We ran PET-OMat-S (machine-learned potential) on Fe3B in Pnma (-1% biaxial strain in the (010) plane) and found that its energy relative to the unstrained cell is 1.882 meV/atom and its mean in-plane stress, positive in tension is -3.109 GPa. When Mn3B7O13Br in F-43c (spins 120° order) is calculated with PBEsol+U, the theoretical smallest direct gap is 3.558 eV. When SbS₃ in Cmcm is calculated with rVV10, the volume is 23.3 Å³ per atom. We ran PBEsol+DMFT on MnVSe₃ in P2₁/m ((001) in-plane biaxial strain of +2.25%) and found that its largest lasting moment of a d shell in the paramagnet is 3.824 μB and its largest instantaneous moment of a d shell is 3.956 μB. We ran optB88-vdW on Mg₄Pd₃Zn in R3̄m and found that its volume is 16.4 Å³ per atom. When Fe₂MnPt in Fm3̄m is calculated with revTPSS, the theoretical band gap is 0.00 eV. We ran DFT (PBEsol) on Ti3Au in P4/mmm (on the lattice of Zr3Au) and found that its density of states within about 0.2 eV of the Fermi level is 1.390 states/eV per atom and its mean Fermi velocity is 1.738 10⁵ m/s. We ran rev-vdW-DF2 on NaSnAs in R3̄m and found that its formation energy is -0.26 eV per atom.